r²SCAN molecular dynamics gives one impact of a neutral 50 eV Ar atom on bare α-quartz SiO<sub>2</sub>(0001), closed by siloxane bridges (projectile launched perpendicular to the surface, aimed to miss top-layer oxygen by 1.66 Å and oxygen 0.2 Å deep by 1.59 Å, 0 K substrate, depths taken from the highest host atom, negative above it) (remark: one trajectory, not a mean) a depth of the projectile at t = 549.8 fs of 4.07 Å.
r²SCAN molecular dynamics predicts that one impact of a neutral 25 eV C atom on bare Si(100) p(2x2) slab with tilted dimers (projectile launched perpendicular to the surface, aimed to miss top-layer silicon by 1.79 Å and silicon 1.4 Å deep by 0.84 Å, 0 K substrate, depths taken from the highest host atom, negative above it) (remark: one trajectory, not a mean) has a depth of the projectile at t = 0.4 fs of -3.01 Å, a depth of the projectile at t = 3.6 fs of -2.38 Å, a depth of the projectile at t = 6.6 fs of -1.75 Å, a depth of the projectile at t = 9.7 fs of -1.12 Å, a depth of the projectile at t = 12.6 fs of -0.49 Å and a depth of the projectile at t = 15.6 fs of 0.14 Å.
r²SCAN molecular dynamics gives one impact of a neutral 50 eV Ar atom on β-phase Si<sub>3</sub>N<sub>4</sub>(0001) bearing NH<sub>2</sub> and NH at 6.0 and 6.0 per nm², after addition of HCl at 5.3 per nm² (θ = 0°, aim point 0.1 Å from the topmost Si atom, impact parameters 1.22 Å to H at 4.1 Å above the top and 0.33 Å to H at 3.1 Å above the top, T = 0 K, depth positive below the host's topmost atom and negative above) (remark: one trajectory, not a mean) a depth of the projectile at t = 0.8 fs of -6.81 Å, a depth of the projectile at t = 5 fs of -6.16 Å, a depth of the projectile at t = 9.2 fs of -5.51 Å, a depth of the projectile at t = 13.4 fs of -4.87 Å, a depth of the projectile at t = 17.7 fs of -4.26 Å and a depth of the projectile at t = 18.6 fs of -4.15 Å.
r²SCAN molecular dynamics predicts that one impact of a neutral 35 eV Ar atom on Mo(110) covered by a half-monolayer O adlayer in threefold hollows, (2×1) periodicity (incident along the surface normal, impact point 0.1 Å from the centre of the widest gap among the topmost atoms, path 1.57 Å from Mo at 0.1 Å below the top and 1.60 Å from Mo at 0.1 Å below the top, substrate at 0 K, depths relative to the highest host atom, positive downward) (remark: one trajectory, not a mean) has a depth of the projectile at t = 1 fs of -3.84 Å, a depth of the projectile at t = 6 fs of -3.19 Å, a depth of the projectile at t = 11 fs of -2.54 Å, a depth of the projectile at t = 16 fs of -1.89 Å, a depth of the projectile at t = 21.1 fs of -1.27 Å and a depth of the projectile at t = 27.8 fs of -0.58 Å.